Computed values

Formula & Symmetry & Functional & Remark & Result \\
\hline
MgRhGe & P4/nmm, no. 129 & r2SCAN & metallic, and in good metals electrons carry most of the heat & electronic contribution to the thermal conductivity at room temperature (Wiedemann–Franz law) 29 W/m-K; B/G 2.31; longitudinal elastic wave velocity (vl) 5.08 km/s; transverse sound velocity 2.66 km/s; mean sound velocity vm 2.98 km/s; TD 345 K; theoretical minimum κL 0.88 W/m-K \\
Sc2Ti2N3 & C2/m & r2SCAN & metallic, and in good metals electrons carry most of the heat & electronic contribution to the thermal conductivity at room temperature (Wiedemann–Franz law) 17 W/m-K; B/G 1.38; longitudinal elastic wave velocity (vl) 9.11 km/s; transverse sound velocity 5.53 km/s; mean sound velocity vm 6.11 km/s; TD 795 K; theoretical minimum κL 2.1 W/m-K \\
CaCu₂Si & R3̄m, no. 166 & r2SCAN & metallic, and in good metals electrons carry most of the heat & electronic contribution to the thermal conductivity at room temperature (Wiedemann–Franz law) 43 W/m-K; B/G 1.97; longitudinal elastic wave velocity (vl) 5.24 km/s; transverse sound velocity 2.88 km/s; mean sound velocity vm 3.21 km/s; TD 366 K; theoretical minimum κL 0.90 W/m-K \\
Tb₂Ni₃Si₅ & Ibam, no. 72 & r2SCAN & metallic, and in good metals electrons carry most of the heat & electronic contribution to the thermal conductivity at room temperature (Wiedemann–Franz law) 32 W/m-K; B/G 1.68; longitudinal elastic wave velocity (vl) 6.06 km/s; transverse sound velocity 3.49 km/s; mean sound velocity vm 3.87 km/s; TD 469 K; theoretical minimum κL 1.2 W/m-K \\
Hf₆C₅ & C2/m, no. 12 & r2SCAN & metallic, and in good metals electrons carry most of the heat & electronic contribution to the thermal conductivity at room temperature (Wiedemann–Franz law) 43 W/m-K; B/G 1.26; longitudinal elastic wave velocity (vl) 5.86 km/s; transverse sound velocity 3.64 km/s; mean sound velocity vm 4.01 km/s; TD 500 K; theoretical minimum κL 1.3 W/m-K \\
La₂Rh₂Ga & Cmce, no. 64 & r2SCAN & metallic, and in good metals electrons carry most of the heat & electronic contribution to the thermal conductivity at room temperature (Wiedemann–Franz law) 4.6 W/m-K; B/G 7.93; longitudinal elastic wave velocity (vl) 3.44 km/s; transverse sound velocity 1.13 km/s; mean sound velocity vm 1.29 km/s; TD 137 K; theoretical minimum κL 0.40 W/m-K \\
Sc₂SeS & P6₃/mmc, no. 194 & r2SCAN & metallic, and in good metals electrons carry most of the heat & electronic contribution to the thermal conductivity at room temperature (Wiedemann–Franz law) 17 W/m-K; B/G 1.69; longitudinal elastic wave velocity (vl) 6.33 km/s; transverse sound velocity 3.64 km/s; mean sound velocity vm 4.04 km/s; TD 452 K; theoretical minimum κL 1.1 W/m-K \\
LaIrPt & Imma, no. 74 & r2SCAN & metallic, and in good metals electrons carry most of the heat & electronic contribution to the thermal conductivity at room temperature (Wiedemann–Franz law) 17 W/m-K; B/G 3.14; longitudinal elastic wave velocity (vl) 3.79 km/s; transverse sound velocity 1.79 km/s; mean sound velocity vm 2.02 km/s; TD 212 K; theoretical minimum κL 0.51 W/m-K \\
Ba2Sc2P2O & I4/mmm & r2SCAN+rVV10 & metallic, and in good metals electrons carry most of the heat & electronic thermal conductivity at room temperature from the Wiedemann–Franz law (PBEsol) 11 W/m-K; B/G 1.45; longitudinal elastic wave velocity (vl) 4.19 km/s; transverse sound velocity 2.51 km/s; mean sound velocity vm 2.78 km/s; TD 276 K; theoretical minimum κL 0.57 W/m-K \\
PrCuIn & P6̄2m, no. 189 & r2SCAN & metallic, and in good metals electrons carry most of the heat & electronic contribution to the thermal conductivity at room temperature (Wiedemann–Franz law) 11 W/m-K; B/G 2.36; longitudinal elastic wave velocity (vl) 3.83 km/s; transverse sound velocity 1.99 km/s; mean sound velocity vm 2.23 km/s; TD 234 K; theoretical minimum κL 0.54 W/m-K \\
full-Heusler Co₂CrAl & - & r2SCAN & metallic, and in good metals electrons carry most of the heat & electronic thermal conductivity at room temperature from the Wiedemann–Franz law (PBEsol) 6.1 W/m-K; B/G 1.86; longitudinal elastic wave velocity (vl) 7.18 km/s; transverse sound velocity 4.02 km/s; mean sound velocity vm 4.47 km/s; TD 592 K; theoretical minimum κL 1.7 W/m-K \\
NbRh₂ & Cmmm, no. 65 & r2SCAN & metallic, and in good metals electrons carry most of the heat & electronic contribution to the thermal conductivity at room temperature (Wiedemann–Franz law) 34 W/m-K; B/G 2.39; longitudinal elastic wave velocity (vl) 6.00 km/s; transverse sound velocity 3.11 km/s; mean sound velocity vm 3.48 km/s; TD 421 K; theoretical minimum κL 1.1 W/m-K \\